According to r²SCAN + T-matrix, a Sn substitutional on Zr in monoclinic zirconium oxide [P2_1/c, #14] (neutral charge state) (remark: not checked against measurements; the host's anharmonic force constants fit less well than usual) has a lowest phonon scattering resonance frequency (sharp or broad) from phase-shift analysis of 8.2 THz.
At the r2SCAN level, an O atom (bonded to 2 In and 2 Zn; 3.15 Å from the defect) at an O vacancy (charge +2; the missing O was bonded to 3 In and 1 Zn; nearest metals In at 2.2 Å, In at 2.4 Å, Zn at 2.7 Å, In at 2.7 Å and Zn at 2.9 Å) in amorphous In-Ga-Zn-O (In:Ga:Zn = 3:1:1) (remark: not checked against measurements; a learned potential made the glass; without the cell's charged background, about 0.2 eV higher per unit of positive charge; with the core hole its sign may differ) shows a ΔEB(O 1s, initial state) with respect to the pristine-film O average of 0.59 eV and an initial-state O 1s core-level binding energy shift relative to the same atom in the defect-free structure of 0.24 eV.
According to optB88-vdW//rev-vdW-DF2, Al(C2H5)2Cl on Al/Cu-terminated η2-CuAl(001) (axis setting b < c < a) (remark: the same calculation in rev-vdW-DF2 missed its lab check) has a ΔE_ads (negative for stable adsorption) of -1.86 eV and an energy of formation from Al(s), CH4(g), HCl(g) and H2(g) of -0.36 eV.
According to r²SCAN+rVV10, Nb(110) + 4.3 O/nm² (adsorbed on the bare surface) (0.92 nm² supercell) has a mean Bader charge of added O bonded to 3 Nb of -1.24 e and a mean O-Nb bond distance for added O coordinated to 3 Nb of 2.044 angstrom.
According to HISS, a N-on-B antisite defect in h-boron nitride (total magnetic moment 1 μB for q = +1 and 0 μB for q = 0) (remark: such barriers missed their lab check, and real ones can be far lower) has a classical barrier for hole capture at charge state 0 (configuration-coordinate diagram) of 0.55 eV and a Marcus barrier for hole capture in charge state 0 of 0.53 eV.
At the optB88-vdW//rev-vdW-DF2 level, the reaction TiO(CH3CH(CH3)O)3* → Ti(CH3CH(CH3)O)3* + O* on N/Ti-terminated TiN(100) (remark: the same calculation in rev-vdW-DF2 missed its lab check) shows an activation energy from the adsorbed reactant of 2.50 eV.
At the PBEsol level, the polar Pca2₁ phase of HfO2 with 3.12 cat.% Sr and 3.12 cat.% W (no applied stress, Hf30SrWO64 quasirandom supercell (one configuration), homogeneous reversal via polar-spacer layer interchange) (remark: the same calculation in r2SCAN+rVV10 missed its lab check; another path to the same state is lower; real films switch at far lower fields) shows a homogeneous-switching coercive field from the path's steepest slope, forward of 11.9 MV/cm and an Ec,int from the path's maximum slope, backward direction of 12.2 MV/cm.
At the DD-r²SCAN level, the complex formed by a Mg substitutional on Si and a P substitutional on Si in alpha-quartz silicon dioxide (total magnetic moment 1 μB for q = +2 and 0 μB for q = +1) (remark: it has rearranged away from the named sites) shows a ΔQ in the one-dimensional configuration coordinate diagram (+2/+1) of 3.65 amu^½ Å and a largest atom displacement on changing charge state, +2/+1 of 0.48 angstrom.